Relaxed structures from a DFT study of C on N's site next to Sc on Al's site in AlN (P63mc)

They can include metastable forms, forms that only their symmetry keeps from distorting, and reference structures, such as a clean host or a free molecule. Many lattices were held, and may come from another functional. Learned potentials proposed many of the starting structures, and made any amorphous part.

A supercell with the defect (35 Al, 1 C, 35 N and 1 Sc atoms, charge +3), relaxed in r2SCAN:
72
Lattice="-7.7678 -2.6908 -4.9789 7.7678 2.6908 -4.9789 4.6607 -8.0725 4.9789" pbc="T T T"
N -1.518 -0.902 -8.052
N 1.529 -0.63 -7.405
Al -0.079 -1.854 -7.338
C 1.544 0.164 -6.275
N -1.582 -4.496 -5.576
N 1.564 -4.494 -5.561
N 4.667 -4.49 -5.617
N -3.094 -1.806 -5.59
N 4.718 0.838 -5.608
N -0.05 -1.896 -5.462
N 3.167 -1.873 -5.458
Al 4.568 -6.244 -5.053
Al 1.544 -6.283 -4.989
Al -3.103 -3.583 -4.971
Al -1.566 -0.926 -4.964
Al 4.719 -0.93 -4.951
Al 6.222 1.781 -4.973
Al -0.026 -3.687 -4.947
Al 3.129 -3.663 -4.947
Al 1.546 -1.198 -4.814
N 4.576 -6.204 -3.175
N -1.564 -6.279 -3.103
N 1.547 -6.288 -3.098
N -4.674 -6.236 -3.078
N -3.141 -3.596 -3.07
N -0.009 -3.626 -3.065
N 3.099 -3.598 -3.065
N 6.207 -3.58 -3.105
N -1.557 -0.899 -3.09
N 4.694 -0.888 -3.076
N 7.793 -0.874 -3.065
Al 6.211 -6.952 -3.048
N 1.55 -0.905 -2.915
Al -0.007 -7.161 -2.524
Al 3.093 -7.174 -2.532
Al -3.106 -7.138 -2.508
Al -1.558 -4.503 -2.478
Al 1.551 -4.503 -2.484
Al 4.656 -4.459 -2.508
Al 7.789 -4.406 -2.538
Al -0.082 -1.861 -2.499
Al -3.087 -1.803 -2.52
Al 3.199 -1.831 -2.511
Al 6.23 -1.796 -2.488
Al 9.332 -1.784 -2.476
Al 4.668 0.894 -2.506
Al -4.585 -4.525 -2.353
N 7.75 -4.403 -0.653
N -0.002 -7.156 -0.631
N 3.093 -7.212 -0.628
N -1.528 -4.5 -0.59
N 1.569 -4.479 -0.588
N 4.658 -4.488 -0.601
N 10.85 -4.513 -0.619
N -0.013 -1.817 -0.593
N 3.136 -1.794 -0.604
Al 1.554 -0.917 -0.56
N -1.557 -9.838 -0.487
Sc 7.622 -6.36 -0.178
Al 0.086 -8.916 -0.079
Al -1.555 -6.283 -0.023
Al 1.516 -6.263 -0.027
Al 0.012 -3.604 0.014
Al 3.081 -3.553 0.008
Al 6.204 -3.566 -0.008
Al 4.371 -6.147 0.062
N 0.084 -8.886 1.835
N 4.662 -6.284 1.871
N 7.75 -6.291 1.921
N 1.584 -6.246 1.862
Al 3.071 -7.201 2.483
Al 6.211 -7.115 2.505

A supercell with the defect (35 Al, 1 C, 35 N and 1 Sc atoms, charge +3), relaxed in HSE06:
72
Lattice="-7.7678 -2.6908 -4.9789 7.7678 2.6908 -4.9789 4.6607 -8.0725 4.9789" pbc="T T T"
N -1.517 -0.903 -8.052
N 1.528 -0.617 -7.396
Al -0.083 -1.858 -7.334
C 1.556 0.159 -6.275
N -1.583 -4.496 -5.577
N 1.564 -4.494 -5.562
N 4.667 -4.491 -5.618
N -3.093 -1.806 -5.591
N 4.715 0.837 -5.608
N -0.049 -1.897 -5.462
N 3.167 -1.876 -5.457
Al 4.567 -6.245 -5.054
Al 1.543 -6.282 -4.99
Al -3.103 -3.583 -4.972
Al -1.566 -0.926 -4.963
Al 4.72 -0.931 -4.952
Al 6.222 1.778 -4.974
Al -0.027 -3.688 -4.948
Al 3.13 -3.665 -4.947
Al 1.547 -1.204 -4.811
N 4.577 -6.204 -3.174
N -1.565 -6.28 -3.104
N 1.547 -6.288 -3.098
N -4.674 -6.236 -3.079
N -3.141 -3.597 -3.07
N -0.009 -3.626 -3.066
N 3.099 -3.597 -3.065
N 6.206 -3.581 -3.106
N -1.556 -0.899 -3.089
N 4.694 -0.889 -3.076
N 7.793 -0.875 -3.065
Al 6.214 -6.944 -3.047
N 1.55 -0.904 -2.916
Al -0.007 -7.161 -2.526
Al 3.094 -7.175 -2.533
Al -3.105 -7.139 -2.507
Al -1.557 -4.504 -2.479
Al 1.551 -4.503 -2.484
Al 4.655 -4.458 -2.508
Al 7.789 -4.405 -2.539
Al -0.082 -1.861 -2.499
Al -3.087 -1.804 -2.521
Al 3.199 -1.83 -2.511
Al 6.23 -1.797 -2.489
Al 9.333 -1.785 -2.477
Al 4.668 0.894 -2.506
Al -4.578 -4.53 -2.349
N 7.749 -4.404 -0.653
N -0.004 -7.157 -0.633
N 3.093 -7.211 -0.627
N -1.527 -4.502 -0.591
N 1.57 -4.48 -0.589
N 4.657 -4.487 -0.601
N 10.849 -4.514 -0.618
N -0.012 -1.818 -0.592
N 3.134 -1.792 -0.603
Al 1.553 -0.916 -0.554
N -1.557 -9.839 -0.487
Sc 7.629 -6.355 -0.174
Al 0.088 -8.915 -0.082
Al -1.556 -6.284 -0.023
Al 1.514 -6.264 -0.029
Al 0.012 -3.605 0.013
Al 3.08 -3.55 0.006
Al 6.204 -3.564 -0.009
Al 4.354 -6.138 0.07
N 0.086 -8.884 1.832
N 4.661 -6.285 1.872
N 7.748 -6.291 1.918
N 1.586 -6.245 1.86
Al 3.07 -7.203 2.485
Al 6.21 -7.116 2.506

A supercell with the defect (35 Al, 1 C, 35 N and 1 Sc atoms, charge +3), relaxed in PBEsol:
72
Lattice="-7.7678 -2.6908 -4.9789 7.7678 2.6908 -4.9789 4.6607 -8.0725 4.9789" pbc="T T T"
N -1.515 -0.903 -8.054
N 1.521 -0.604 -7.379
Al -0.078 -1.856 -7.335
C 1.513 0.192 -6.256
N -1.58 -4.497 -5.577
N 1.564 -4.498 -5.562
N 4.668 -4.485 -5.626
N -3.092 -1.81 -5.593
N 4.705 0.844 -5.602
N -0.045 -1.897 -5.458
N 3.161 -1.867 -5.453
Al 4.56 -6.239 -5.061
Al 1.544 -6.288 -4.992
Al -3.101 -3.585 -4.969
Al -1.565 -0.93 -4.964
Al 4.715 -0.928 -4.951
Al 6.218 1.781 -4.975
Al -0.023 -3.69 -4.946
Al 3.127 -3.662 -4.948
Al 1.545 -1.186 -4.797
N 4.562 -6.196 -3.181
Al 6.204 -6.939 -3.069
N -1.565 -6.278 -3.105
N 1.546 -6.289 -3.101
N -4.678 -6.234 -3.078
N -3.147 -3.594 -3.067
N -0.011 -3.628 -3.063
N 3.096 -3.595 -3.064
N 6.208 -3.581 -3.107
N -1.557 -0.901 -3.089
N 4.695 -0.889 -3.074
N 7.795 -0.875 -3.064
N 1.55 -0.903 -2.897
Al -0.008 -7.162 -2.532
Al 3.09 -7.174 -2.536
Al -3.109 -7.141 -2.521
Al -1.563 -4.504 -2.478
Al 1.55 -4.504 -2.485
Al 4.654 -4.455 -2.508
Al 7.791 -4.409 -2.537
Al -0.082 -1.862 -2.493
Al -3.09 -1.801 -2.516
Al 3.199 -1.83 -2.505
Al 6.232 -1.797 -2.49
Al 9.334 -1.787 -2.476
Al 4.669 0.895 -2.511
Al -4.594 -4.523 -2.349
N 0.002 -7.155 -0.635
N 3.097 -7.22 -0.632
N -1.53 -4.499 -0.589
N 1.57 -4.48 -0.59
N 4.661 -4.491 -0.603
N 10.849 -4.516 -0.626
N 7.75 -4.417 -0.648
N -0.017 -1.82 -0.585
N 3.139 -1.798 -0.596
N -1.556 -9.833 -0.47
Al 1.554 -0.918 -0.54
Sc 7.609 -6.368 -0.18
Al 0.093 -8.913 -0.081
Al -1.554 -6.284 -0.027
Al 1.527 -6.264 -0.03
Al 4.421 -6.179 0.03
Al 0.012 -3.608 0.014
Al 3.085 -3.564 0.007
Al 6.205 -3.57 -0.01
N 0.087 -8.886 1.836
N 4.668 -6.288 1.862
N 7.751 -6.292 1.91
N 1.586 -6.247 1.86
Al 3.077 -7.201 2.473
Al 6.213 -7.114 2.512

A supercell with the defect (35 Al, 1 C, 35 N and 1 Sc atoms, charge +3), relaxed in RPBE:
72
Lattice="-7.7678 -2.6908 -4.9789 7.7678 2.6908 -4.9789 4.6607 -8.0725 4.9789" pbc="T T T"
N -1.517 -0.902 -8.055
N 1.52 -0.617 -7.408
Al -0.08 -1.856 -7.34
C 1.507 0.185 -6.272
N -1.581 -4.497 -5.577
N 1.565 -4.496 -5.561
N 4.668 -4.484 -5.626
N -3.092 -1.809 -5.592
N 4.708 0.844 -5.601
N -0.049 -1.898 -5.463
N 3.161 -1.863 -5.457
Al 4.558 -6.237 -5.06
Al 1.544 -6.287 -4.992
Al -3.101 -3.584 -4.969
Al -1.565 -0.931 -4.963
Al 4.716 -0.927 -4.951
Al 6.217 1.782 -4.975
Al -0.023 -3.689 -4.945
Al 3.127 -3.658 -4.948
Al 1.541 -1.185 -4.808
N 4.561 -6.195 -3.178
Al 6.204 -6.939 -3.071
N -1.564 -6.277 -3.104
N 1.545 -6.288 -3.1
N -4.677 -6.233 -3.08
N -3.146 -3.593 -3.068
N -0.009 -3.625 -3.061
N 3.096 -3.592 -3.063
N 6.208 -3.58 -3.107
N -1.553 -0.901 -3.087
N 4.693 -0.888 -3.073
N 7.795 -0.876 -3.066
N 1.55 -0.899 -2.913
Al -0.008 -7.162 -2.53
Al 3.09 -7.175 -2.535
Al -3.108 -7.141 -2.521
Al -1.562 -4.502 -2.479
Al 1.551 -4.503 -2.486
Al 4.655 -4.453 -2.508
Al 7.791 -4.406 -2.537
Al -0.075 -1.858 -2.491
Al -3.087 -1.802 -2.515
Al 3.193 -1.825 -2.504
Al 6.232 -1.796 -2.49
Al 9.334 -1.786 -2.476
Al 4.668 0.896 -2.51
Al -4.593 -4.521 -2.354
N 0.002 -7.153 -0.633
N 3.098 -7.221 -0.632
N -1.529 -4.498 -0.589
N 1.572 -4.481 -0.591
N 4.665 -4.495 -0.603
N 10.849 -4.515 -0.626
N 7.75 -4.414 -0.648
N -0.013 -1.817 -0.579
N 3.136 -1.797 -0.59
N -1.557 -9.833 -0.463
Al 1.555 -0.916 -0.506
Sc 7.602 -6.371 -0.181
Al 0.094 -8.911 -0.079
Al -1.554 -6.283 -0.026
Al 1.528 -6.263 -0.029
Al 4.42 -6.182 0.031
Al 0.014 -3.608 0.013
Al 3.087 -3.566 0.006
Al 6.206 -3.568 -0.009
N 0.088 -8.885 1.84
N 4.671 -6.289 1.862
N 7.75 -6.291 1.917
N 1.588 -6.246 1.86
Al 3.078 -7.2 2.473
Al 6.214 -7.118 2.516
